HSE06 run on triclinic HgCdZnO₃ [P1, triclinic] (remark: doubtful: it includes the strain energy of another functional's geometry) finished: mixing energy relative to ZnCd₂O₃ and ZnHg₂O₃ in the Cc structure = -2.066 meV atom⁻¹